formula  symmetry  method  calculated band gap [eV]
tetragonal BaMgZnAs<sub>2</sub>  I-4m2  DFT-HSE06  0.99